First-principles data

Q: What does r2SCAN give for orthorhombic Ca₅Zr₃F₂₂ [P2₁2₁2]?
A: The largest longitudinal e is 0.04 C/m², the largest longitudinal d is 0.7 pC/N, the largest shear d is 3.6 pC/N, the size of hydrostatic d is 0.0 pC/N, the largest longitudinal g is 6.7 mV m/N and the largest thickness coupling k2 is 0.0 %.

Task: estimate the r2SCAN result for rhombohedral CaBi₂HfO₆ [R3].
Answer: highest polar longitudinal frequency 660 cm-1

Q: What does r2SCAN give for HfTaO3N [P21]?
A: The isochoric specific heat at 298 K is 0.258 J/(g K).

Task: estimate the r2SCAN with spin–orbit coupling result for p-type transport in rhombohedral silver bismuth disulfide [R3̄m] (remark: The undoped crystal's own electrons and holes change the coefficient by 10 μV/K or more up to 10¹⁹ per cm³ at 600 K and up to 10²⁰ at 900 K, and the second set's often at heavier doping and lower temperature too. Those values hang on the gap, and on giving electrons and holes the same relaxation time. r2SCAN usually makes a gap too narrow. HSE06 gives these bands a gap of 0.67 eV).
Answer: Seebeck coefficient at 900 K (doping 1e+18 per cm³) 150 μV/K, Seebeck coefficient at 900 K (doping 1e+19 per cm³) 240 μV/K, Seebeck coefficient at 900 K (doping 1e+20 per cm³) 333 μV/K and Seebeck coefficient at 900 K (doping 1e+21 per cm³) 162 μV/K

Q: What does HSE06 with spin–orbit coupling give for 2H-molybdenum diselenide?
A: The undoped Seebeck coefficient (900 K) is -81 μV/K.

Task: estimate the r2SCAN result for orthorhombic MgTiN₂ [Pnma].
Answer: nearest neighbours (Ti–N) 1.92 Å and nearest neighbours (Mg–N) 2.10 Å

Q: What does r2SCAN+rVV10 give for trigonal La₂TeS₂ [P3̄m1]?
A: The rms displacement along one axis at 298 K (La) is 0.094 Å, the rms displacement along one axis at 298 K (Te) is 0.099 Å and the rms displacement along one axis at 298 K (S) is 0.099 Å.

Task: estimate the r2SCAN result for triclinic CuAu₂PS₄ [P1] (T/K = 300).
Answer: lattice thermal conductivity 0.68 W/(m K), isotopically pure lattice thermal conductivity 0.68 W/(m K), lattice thermal conductivity in 100 nm grains 0.52 W/(m K), lattice thermal diffusivity 0.38 mm²/s, isochoric heat capacity 1.81 MJ/(m³ K) and heat capacity weighted anharmonic linewidth percent of frequency 7.1

Q: What does r2SCAN give for monoclinic Ba₂GeSi₃O₁₀ [P2₁] (T/K = 300)?
A: The cubic forces at classical thermal displacements percent of harmonic is 14, the four phonon percent of heat carrying phonons scattering is 18 and the tunnelling percent of conductivity is 26.

Q: What does r2SCAN give for rhombohedral VFe₄AlSi₂ [R3̄m]?
A: The rms displacement at 298 K (V, c) is 0.052 Å, the rms displacement at 298 K (V, perpendicular to c) is 0.051 Å, the rms displacement at 298 K (Fe, c) is 0.050 Å, the rms displacement at 298 K (Fe, perpendicular to c) is 0.049 Å, the rms displacement at 298 K (Al, c) is 0.056 Å and the rms displacement at 298 K (Al, perpendicular to c) is 0.056 Å.

Q: What does r2SCAN with spin–orbit coupling give for CB electrons in tetragonal Nb₂Co₂GaSb [I4̄2d] (remark: The undoped crystal's own electrons and holes change the coefficient by 10 μV/K or more up to 10¹⁹ per cm³ at 900 K, and the second set's often at heavier doping and lower temperature too. Those values hang on the gap, and on giving electrons and holes the same relaxation time. HSE06 gives these bands a gap of 1.22 eV)?
A: The highest power factor over relaxation time (300 K) is 22 ×10¹⁰ W/(m K² s), the highest power factor over relaxation time (600 K) is 52 ×10¹⁰ W/(m K² s) and the highest power factor over relaxation time (900 K) is 77 ×10¹⁰ W/(m K² s).

Q: What does r2SCAN+U give for tetragonal CrGeNbO₆ [P4₂nm]?
A: The rms displacement along one axis at 0 K (Cr) is 0.035 Å, the rms displacement along one axis at 0 K (Ge) is 0.033 Å, the rms displacement along one axis at 0 K (Nb) is 0.032 Å and the rms displacement along one axis at 0 K (O) is 0.051 Å.